Computed values

- TiMo (Cmmm): DFT (r2SCAN) density 7.55 g/cc, decomposition energy (negative if stable) 55 meV atom⁻¹, cohesive energy 5.22 eV per atom, density of states at the Fermi level 1.09 per eV per atom
- Tm3GeC (Cmcm): DFT (r2SCAN) (remark: 4f moments left out; the magnetic order is undecided) largest site-resolved magnetic moment 0.12 μ_B, magnetization 0.13 T, magnitude of the spin polarization at the Fermi level 19 %
- rhombohedral Ga2Se3 (R-3m, no. 166): HSE06+D3 theoretical band gap Eg 0.00 eV; vs expt.: Ga2Se3 (β, Cc): band gap 1.96 eV (300 K, indirect, electroabsorption)
- MnFeGa2 (P4/mmm), (221) surface: r2SCAN+rVV10 vacuum work function 4.39 eV
- orthorhombic BiMnS2Cl (Pnma, no. 62): DFT (r2SCAN) formation enthalpy -0.94 eV per atom
- wurtzite CdO (P63mc): DFT (r2SCAN) ε_elec from r2SCAN 7.87; vs expt.: CdO (Fm-3m): electronic permittivity 5.9
- ZrMn4Ga4Al4 (I4/mmm), (100) surface: DFT (r2SCAN) surface energy per unit area 1.36 J/m^2
- spinel MgMn2O4 (I41/amd, no. 141): DFT (r2SCAN) magnetic moment per atom 0.00 μ_B/atom; vs expt.: MgMn2O4 (phase not stated): saturation moment per atom 0.029 μB (4.2 K, approximate)